compound; system; theory; remark; core-level O 1s binding-energy shift (relative to its element's mean in the defect-free film) [eV]
amorphous InGaZnO4 of low density (5.24 g/cm³); O atom (neighbours Ga at 1.87 Å (which has 4 O), Ga at 1.88 Å (4 O), In at 2.20 Å (5 O)), defect-free, quenched sample 8; HSE06 ΔSCF on r2SCAN geometries; "not checked against measurements; a learned potential made the glass"; 0.66